Simulation summary

- the reaction CH3C(CH)CH2* → CH2C(CH)CH2* + H* on Ru(10-15): rev-vdW-DF2 r(C···H) of the scissile bond in the transition structure 1.43 Å, absolute value of the transition-state imaginary frequency, frozen slab 789 cm⁻¹, total net Bader charge of the adsorbed species in the TS geometry -0.70 e, ZPVE correction to the forward barrier height -0.16 eV
- reaction Rh(acac)(CO)2* → Rh(CH3C(O)CHC(CH2)O)(CO)2* + H* on Rh(211), acac: acetylacetonate: rev-vdW-DF2 r(C···H) of the scissile bond in the transition structure 1.47 Å, absolute value of the transition-state imaginary frequency, frozen slab 871 cm⁻¹, total net Bader charge of the adsorbed species in the TS geometry -0.74 e, ZPVE correction to the forward barrier height -0.15 eV
- CH3CO(ads) → CH2CO(ads) + H(ads) on Ir(111) at a CO precoverage of 7.8 nm⁻², in-plane cell area 1.03 nm²: rev-vdW-DF2 (remark: the layer rearranges into a higher form than its reference, and a lower one may exist) r(C···H) of the scissile bond in the transition structure 1.59 Å, absolute value of the transition-state imaginary frequency, frozen slab 730 cm⁻¹, total net Bader charge of the adsorbed species in the TS geometry -0.33 e, ZPVE correction to the forward barrier height -0.13 eV
- reaction MoH2Cp2* + O* → MoH2(cyclo[CCHCHCHCH])(Cp)* + OH* on Mo(110): rev-vdW-DF2 r(C···H) of the scissile bond in the transition structure 1.53 Å, H···O distance in the TS geometry (bond making) 1.20 Å, absolute value of the transition-state imaginary frequency, frozen slab 1337 cm⁻¹, total net Bader charge of the adsorbed species in the TS geometry -2.12 e